DFT-PBEsol predicts that trigonal ordered Mg0.75Hg0.25O (P3m1, No. 156) has a lowest zone-centre optic mode frequency (negative when imaginary) of 14.87 cm⁻¹. PET-MAD-S 1.6 (machine-learned potential) gives orthorhombic SrCaPt2Mg (Imm2, No. 44) a lowest zone-centre optic mode frequency (negative when imaginary) of 79.33 cm⁻¹. DFT-PBEsol gives CoPt2NiSi2 (R3m) (+1.5% biaxial strain in the (0001) plane) a lowest zone-centre optic mode frequency (negative when imaginary) of 106.1 cm⁻¹. DFT (LDA) predicts that 2H-tungsten telluride (P6_3/mmc, No. 194) ((0001) plane strained biaxially by +0.8%) has a lowest zone-centre optic mode frequency (negative when imaginary) of 27.51 cm⁻¹. DFT-PBEsol predicts that rhombohedral Ba2CaZn3O3S3 (R3, No. 146) ((0001) plane strained biaxially by -3%) has a lowest zone-centre optic mode frequency (negative when imaginary) of 59.04 cm⁻¹, an average ε∞ of 5.160, a mean long-wavelength refractive index of 2.272 and a ne − no of -0.204. DFT-r2SCAN gives rhombohedral ordered Cd0.2Hg0.2Zn0.6Se (R3m, No. 160) a lowest zone-centre optic mode frequency (negative when imaginary) of 21.41 cm⁻¹ and a κph(300 K) perpendicular to the c axis of 2.569 W m-1 K-1. DFT-HSE06 gives tetragonal Pt5Au (P4/mmm, No. 123) (15 GPa) a lowest zone-centre optic mode frequency (negative when imaginary) of 61.55 cm⁻¹. SevenNet-l3i5 (machine-learned potential) gives tetragonal lutetium orthoniobate (P4/nbm, No. 125) a lowest zone-centre optic mode frequency (negative when imaginary) of 80.60 cm⁻¹. DFT-r2SCAN gives monoclinic ordered Si0.5Ge0.25Sn0.25 (Cm, No. 8) a lowest zone-centre optic mode frequency (negative when imaginary) of 33.53 cm⁻¹. MACE-MPA-0 (machine-learned potential) gives hexagonal CoSiN2 (P6_3/mmc, No. 194) (constrained to the CoCN2 lattice) a lowest zone-centre optic mode frequency (negative when imaginary) of -135.6 cm⁻¹. DFT-r2SCAN gives monoclinic ordered Na0.5Rb0.5BiSe2 (C2, No. 5) (constrained to the NaRbBi2S4 lattice) a lowest zone-centre optic mode frequency (negative when imaginary) of 27.55 cm⁻¹. DFT-r2SCAN predicts that ilmenite-type LN (sheared by +4.5% between the [1-100] and [11-20] axes) has a lowest zone-centre optic mode frequency (negative when imaginary) of 164.7 cm⁻¹. DFT-PBEsol gives TiTaInC (P-6m2) a lowest zone-centre optic mode frequency (negative when imaginary) of 62.79 cm⁻¹, a phonon-induced electrical resistivity parallel to the basal plane at 300 K of 20.84 micro-ohm cm, a c-axis electron-phonon resistivity at 300 K of 41.49 micro-ohm cm, an electron-phonon coupling constant λ of 0.236 and an electronic mean free path at T = 300 K of 11.13 nm. DFT-PBEsol gives rhombohedral Sc3Y2Al2N7 (R-3m, No. 166) a lowest zone-centre optic mode frequency (negative when imaginary) of 74.25 cm⁻¹. DFT-PBEsol gives monoclinic ordered SnPtS3.5Te0.5 (Cm, No. 8) (sheared by +1.8% between the [001] and [010] axes) a lowest zone-centre optic mode frequency (negative when imaginary) of 65.77 cm⁻¹. DFT-HSE06 predicts that Cs4PI (R-3m) has a lowest zone-centre optic mode frequency (negative when imaginary) of 26.93 cm⁻¹.